ScTa2Ga4 (I4/mmm), +1.5% biaxial strain in the (001) plane, other dimensions held
functional: r²SCAN
mean distance to the closest neighbouring atom: 2.717 angstrom
shortest center-to-vertex distance in the Ga coordination polyhedron: 2.668 angstrom
longest Ga bond length in the first coordination shell: 2.912 angstrom

ZrNi2Cu (I4/mmm), with the lattice vectors of ZrPd2Cu
functional: r²SCAN
mean distance to the closest neighbouring atom: 2.793 angstrom
Ni-site bond length averaged over the 12 nearest neighbours: 2.801 angstrom

LaSiO (C2/m), with the lattice vectors of GdSiO
functional: PBEsol
mean distance to the closest neighbouring atom: 2.313 angstrom
La-site bond length averaged over the 4 nearest neighbours: 2.305 angstrom

RbNiF6 (R-3m), with the lattice vectors of RbPdF6
functional: r²SCAN
mean distance to the closest neighbouring atom: 1.918 angstrom
Ni-site bond length averaged over the 6 nearest neighbours: 1.767 angstrom

InAl4As4Sb (I-4m2), on the lattice of GaAl4As4Sb
functional: r²SCAN
mean distance to the closest neighbouring atom: 2.473 angstrom
In-site bond length averaged over the 4 nearest neighbours: 2.585 angstrom

PdCN2 (Cmcm), on the lattice of NiCN2
functional: PBEsol
mean distance to the closest neighbouring atom: 1.434 angstrom
Pd-site bond length averaged over the 6 nearest neighbours: 2.058 angstrom

C2H6Br5SeTa (Cmc21), +1.6% biaxial strain in (100), no Poisson relaxation
functional: r2SCAN+D3(BJ)
mean distance to the closest neighbouring atom: 1.699 angstrom
shortest center-to-vertex distance in the H coordination polyhedron: 1.085 angstrom
longest H bond length in the first coordination shell: 1.088 angstrom

FePd7 (Fm-3m), +2.25% biaxial strain in (110), no Poisson relaxation
functional: PBEsol
mean distance to the closest neighbouring atom: 2.724 angstrom
shortest center-to-vertex distance in the Fe coordination polyhedron: 2.724 angstrom
longest Fe bond length in the first coordination shell: 2.785 angstrom

Ba4Zn2PNAs2 (Pm), -1.5% biaxial strain in the (001) plane, other dimensions held
functional: r²SCAN
mean distance to the closest neighbouring atom: 2.484 angstrom
shortest center-to-vertex distance in the N coordination polyhedron: 1.913 angstrom
longest N bond length in the first coordination shell: 1.913 angstrom

LuScCu2O2Se2 (P4mm), -4.5% strain along the [110] axis, no transverse cell relaxation
functional: r²SCAN
mean distance to the closest neighbouring atom: 2.291 angstrom
shortest center-to-vertex distance in the O coordination polyhedron: 2.082 angstrom
longest O bond length in the first coordination shell: 2.175 angstrom

NiAs-type NbS (P63/mmc), -2.25% strain along the [11-20] axis, no transverse cell relaxation
functional: r²SCAN
mean distance to the closest neighbouring atom: 2.508 angstrom
shortest center-to-vertex distance in the Nb coordination polyhedron: 2.508 angstrom
longest Nb bond length in the first coordination shell: 2.510 angstrom

Nb7Ru (Im-3m), +4.5% uniaxial strain along [001], other dimensions held
functional: r²SCAN
mean distance to the closest neighbouring atom: 2.863 angstrom
shortest center-to-vertex distance in the Ru coordination polyhedron: 2.863 angstrom
longest Ru bond length in the first coordination shell: 2.863 angstrom